Formula  System  Method  Remark  ⁶⁹Ga A-tensor eigenvalue of least magnitude [MHz]  ⁶⁹Ga principal hyperfine coupling constant (second largest in magnitude) [MHz]  ⁶⁹Ga principal hyperfine coupling constant (largest in magnitude) [MHz]
GaN  complex of a native N interstitial and Fe incorporated on the Ga sublattice, charge 0, spin 2, about Cs symmetry, nucleus: Ga with 4 N at 1.92 to 1.93 Å, 3.34 Å from the atom with the most spin, mean of 2 alike  hybrid DFT (HSE06)  the isotropic part lacks core polarization  8.66  8.99  12.4